According to r²SCAN, an O atom (bonded to 4 In; to 3 In without the defect; 2.30 Å from the defect) at an O vacancy (charge +2; the missing O was bonded to 3 In and 1 Zn; nearest metals In at 2.3 Å, In at 2.3 Å, In at 2.6 Å, Zn at 2.7 Å and In at 3.3 Å) in amorphous indium zinc oxide with an atomic In:Zn ratio of 2:1 (remark: such values missed their lab check; a learned potential made the glass; includes a lasting rearrangement of the glass) has a ¹⁷O quadrupole coupling constant (C_Q) of 3.87 MHz and a η_Q of 0.63.

At the LAK on r²SCAN geometries level, an O atom (bonded to 2 Ga and 1 Zn; 2.67 Å from the defect) at an O vacancy (charge +2; the missing O was bonded to 2 Ga and 1 Zn; nearest metals Zn at 1.5 Å, Ga at 2.1 Å, Ga at 2.9 Å, Zn at 3.1 Å and Ga at 3.3 Å) in amorphous gallium zinc oxide with an atomic Ga:Zn ratio of 1:1 (remark: such values missed their lab check; a learned potential made the glass; includes a lasting rearrangement of the glass) shows a ¹⁷O quadrupole coupling constant (C_Q) of 4.54 MHz.

According to HSE06 on r²SCAN geometries, an O atom (bonded to 2 In and 2 Zn; to 2 In and 1 Zn without the defect; 3.63 Å from the defect) at an O vacancy with one H 4.2 Å away (charge -1; as H on metal; the missing O was bonded to 2 In and 2 Zn; the metals nearest to the vacant site are In at 1.6 Å, Zn at 2.0 Å, Zn at 2.5 Å, In at 3.1 Å and Zn at 3.3 Å) in amorphous indium zinc oxide with an atomic In:Zn ratio of 1:2 (remark: such values missed their lab check; a learned potential made the glass; it may ionize in a larger cell; metals trap two of the electrons, and in HSE06 such forms are almost never as stable as charge +1) has a ¹⁷O quadrupole coupling constant (C_Q) of -3.22 MHz.

According to r²SCAN, an O atom (bonded to 3 Ga; 2.44 Å from the defect) at an O vacancy (charge +2; the missing O was bonded to 3 Ga; nearest metals Ga at 1.4 Å, Ga at 2.0 Å, Ga at 2.3 Å, Ga at 2.7 Å and Ga at 3.3 Å) in amorphous-phase Ga2O3 (remark: such values missed their lab check; a learned potential made the glass) has a ¹⁷O quadrupole coupling constant (C_Q) of 6.24 MHz and a η_Q of 0.17.